DFT results

BaZn(CO3)2 (P2_1/m) by r2SCANh -> calculated direct band gap 5.63 eV, D_calc 4.47 g/cm^3, E_hull (compound itself excluded from the hull) 42 meV/atom
Ba2Zr3O8 (C2/m) by DFT-HSE06 -> calculated direct band gap 5.70 eV